First-principles data

Experimentally, BN (cubic, F-43m) has an electron affinity of -0.3 eV. Calculations on a sheet of BN (P-6m2) (3 layers) with r2SCAN yield a CBM depth below vacuum of 1.03 eV. When InSb (zincblende, F-43m) is measured, the electron affinity is 4.59 eV (298 K). With LAK, we obtain for a (10-10)-oriented surface of wurtzite indium(III) antimonide (12.1 Å film) a CBM depth below vacuum of 3.88 eV. With PBEsol, we obtain for the (100) surface of Te5Se (C2) (5.9 Å film) a CBM depth below vacuum of 5.00 eV. With rev-vdW-DF2, we obtain for a 2D form of WO2 (tungsten(IV) oxide) (P63/mmc) (4 layers) a CBM depth below vacuum of 5.27 eV. Calculations on a sheet of ScGe2SbS5 (P3m1) (1 layer) with LDA (remark: doubtful) yield a CBM depth below vacuum of 5.79 eV. Calculations on a (111)-oriented surface of C (carbon) (Fd-3m) (14.4 Å film, hydrogen-capped) with PBE0@PBE yield a CBM depth below vacuum of 0.45 eV. Calculations on a (010)-oriented surface of scotlandite (lead(II) sulfite) (10.8 Å film) with PBE+rVV10L yield a CBM depth below vacuum of 3.04 eV. Experiment gives CdS (P63mc) an electron affinity of 4.5 eV (approximate value). With r2SCAN, we obtain for a (11-20)-oriented surface of greenockite (cadmium(II) sulfide) (4.2 Å film) a CBM depth below vacuum of 3.66 eV.